DFT results

tetragonal (P42/nmc) HfO2 co-doped with 12.5 at.% Lu and 12.5 at.% Ta (cation basis), σ = 0, single SQS configuration, Hf24Lu4Ta4O64
functional: DFT (PBEsol)
remark: not checked against measurements; the tetragonal cell is distorted, and is tetragonal only on average
ε∞ (mean): 5.20

W (Im-3m), Ga_W at the 1/2⟨111⟩ screw dislocation, slip vector 1/2⟨111⟩, line sense along ⟨111⟩, one defect per 8.2 Å of dislocation length
functional: DFT (PBEsol)
remark: the same calculation in r2SCAN missed its lab check
defect–dislocation binding energy, positive for attraction: 0.73 eV

quartz (O2Si) (P3_221), silicon-site niobium (NbSi), charge 0, spin 1/2, about C2 symmetry, nucleus: O with 2 Si at 1.62 Å, 3.49 Å from the atom with the most spin, mean of 2 alike
functional: DD-PBE0 on HSE06 geometries
¹⁷O hyperfine coupling (Axx + Ayy + Azz)/3: -1.46 MHz
¹⁷O anisotropic hfi parameter (A∥ − a)/2: -0.35 MHz
¹⁷O nuclear quadrupole coupling e²Qq/h: -5.47 MHz
spin-up minus spin-down electron count in the atom's Voronoi cell: 0.003 electrons

hydroxylated monoclinic HfO2(-111), with 2.3 terminal OH and 2.3 bridging OH per nm², after adsorbing 3.1 HCl per nm², 1.31 nm² cell
functional: r2SCAN+rVV10
remark: a rebuilt layer, which a real surface needn't reach
mean Bader charge of added H bonded to 1 O: 0.63 e
mean H-O bond distance for added H coordinated to 1 O: 0.979 Å

ZrO2:Mg (3.12 cat%) in the monoclinic P21/c phase with compensating V_O on 1.56% of sites, σ = 0, single SQS configuration, Zr31MgO63
functional: DFT (PBEsol)
average clamped static dielectric constant: 20.1
minimum principal value of the static relative permittivity tensor at fixed strain: 16.9
intermediate principal clamped static permittivity ε^S: 21.0
largest principal static relative permittivity ε^S: 22.5

Nb on W's site beside a vacancy of S in free-standing monolayer 2H-WS2
functional: HSE06 hybrid DFT
remark: not checked against measurements
pairing energy (energy cost of separating the pair) for neutral pair from neutral constituents: 0.12 eV

CH3N(CH)CH2CN(CH)CH3(a) → CH3N(CH)CCH2(a) + CH3NCH(a), CoAl(110), Al/Co termination
functional: harmonic transition-state theory on r2SCAN+rVV10//rev-vdW-DF2
remark: the same calculation in rev-vdW-DF2 missed its lab check on barriers; the slab's lower magnetic state isn't used
200 °C forward rate constant, log10(k/s⁻¹): 8.5
300 °C forward rate constant, log10(k/s⁻¹): 9.3
400 °C forward rate constant, log10(k/s⁻¹): 9.8
300 °C reverse rate constant per site at unit coverages, log10(k/s⁻¹): -2.4

an extra Al atom in fluorosilicate glass (SiOF) with 7% F, Fermi level at mid-gap
functional: r2SCAN meta-GGA
remark: not checked against measurements; the glass is a bond-switching model
q of the most stable charge state: 1 e